Simulation summary

HfVGa, (100) film, about 9 Å thick (on the ordered crystal's own axes), with Si for the outermost Ga | DFT-r2SCAN (remark: doubtful) | electron work function: 3.86 eV
SnAl$_3$Sr$_2$ in R$\bar{3}$m, Si substituting for Al, site fraction 1/12 | MS1 | average DOS within approximately ±0.4 eV of the Fermi level: 0.392 states/eV per atom
Ga$_2$In$_3$Ba$_3$ in P6$_3$/mmc | DFT-r2SCAN | average DOS within approximately ±0.4 eV of the Fermi level: 0.478 states/eV per atom
Nb$_3$CaO$_6$ in Immm, vanadium substituting for Nb (6-fold site), site fraction 1/12 | DFT-HSE06 | spin polarisation near the Fermi level: 67.76 % | total magnetic moment per cell: 4 Bohr magnetons | largest on-site spin moment: 1.942 Bohr magnetons
BaCuGe3 in I4mm, (100) surface, 4.5 Å film | PBEsol+SOC | computed bandgap energy: 0.00 eV
Mo$_5$TiN$_6$ in I4/mmm | vdW-DF-C09 (remark: doubtful: it includes the strain energy of another functional's geometry) | formation energy referenced to the Pm$\bar{3}$m phases of MoN and TiN: -32.93 meV atom⁻¹
Ce$_2$Si$_7$(110) surface in Cmmm, t$_{film}$ = 11.4 Å | DFT-HSE06 (remark: doubtful: it includes the strain energy of another functional's geometry) | surface formation energy: 1.08 J m⁻²
Al$_3$Ga$_2$PAs$_4$ in R3m, neutral As vacancy defect (site 4 of 4), simulation box of 70 atoms | CAM-B3LYP (remark: doubtful) | computed largest E$_g$ near the Fermi energy: 2.983 eV
Zn$_7$AuY$_2$ in P$\bar{4}$m2, neutral Y vacancy defect, supercell size: 30 atoms, reference: pure elements | PET-MAD-S 1.6 (machine-learned potential) (remark: doubtful: it relaxed to a cell whose proportions differ from the given one's by over 8%) | formation enthalpy: 3.78 eV
In$_2$PtSc in C2/m, neutral antisite Pt on the In sublattice (4-fold site), supercell size: 32 atoms, reference: pure elements | SevenNet-0 (machine-learned potential) (remark: doubtful: it relaxed to a cell whose proportions differ from the given one's by over 8%) | formation enthalpy: -0.44 eV
Pt$_3$MnSb$_8$(0001) surface in R$\bar{3}$, t$_{film}$ = 3.7 Å | MACE-MPA-0 (machine-learned potential) (remark: not the ground state) | surface formation energy: 0.49 J m⁻²
Zn$_3$Cu$_2$Nb(110) surface in P4/mmm, t$_{film}$ = 4.0 Å | DFT-r2SCAN | surface formation energy: 1.56 J m⁻²
WTaCN(11$\bar{2}$0) surface in P$\bar{6}$m2, t$_{film}$ = 4.4 Å | optB88-vdW (remark: doubtful: it includes the strain energy of another functional's geometry) | surface formation energy: 3.47 J m⁻²
VWGeSi3 in P4mm, (110) surface, 9.0 Å film | DFT (LDA) | average DOS within approximately ±0.2 eV of the Fermi level: 0.705 states/eV per atom
Pt$_6$Ba$_2$GeAs in R$\bar{3}$m | PET-MAD-S 1.6 (machine-learned potential) | heat of formation: -0.75 eV/atom
SnCuPd$_2$ in P4/mmm, neutral Sn vacancy defect, simulation box of 32 atoms | HSEsol (remark: doubtful: the average over energy may be far from the value at the Fermi level itself, and can even change the other way) | average DOS within approximately ±0.4 eV of the Fermi level: 0.258 states/eV per atom